[rev-vdW-DF2] HfSiO4 (space group I41md) (remark: doubtful: it includes the strain energy of another functional's geometry): E_f = -3.14 eV per atom; vs lab value: HfSiO4 (hafnon (zircon structure), I41/amd): formation enthalpy = -2050.6 kJ/mol, or -3.5422 eV/atom (298 K, drop solution calorimetry)
[PBE+D3(BJ)] ordered Hf₀.₅Ti₀.₅SSe (space group Pm): E_f = -1.38 eV per atom
[WC] Fe₃Ni₂ (space group R3̄m): V/N = 11.1 Å^3/atom
[LDA] SrPbPI (space group R3m), sheet, 2 layers: theoretical bandgap energy = 0.00 eV
[MACE-MPA-0 (machine-learned potential)] AlGa₅N₆ (space group P31m): V/N = 11.5 Å^3/atom
[r²SCAN] (010) ordered In₀.₅Al₀.₂₅Ga₀.₂₅P surface (space group Cm), 6.1 Å thick layer: surface energy per unit area = 0.87 J m⁻²
[PBE+D3(BJ)] ordered Mg₀.₅Hg₀.₅S (space group P4̄m2), neutral S vacancy (V_S), supercell size: 32 atoms, reference: pure elements (remark: doubtful: it includes the strain energy of another functional's geometry): E_f = 2.46 eV
[PET-OMAD-S+D3(BJ) (machine-learned potential)] β-trigermanium tetranitride (space group P6₃/m): E_f = -0.27 eV per atom; vs lab value: Ge3N4 (phase not stated): formation enthalpy = -63 kJ/mol, or -0.0933 eV/atom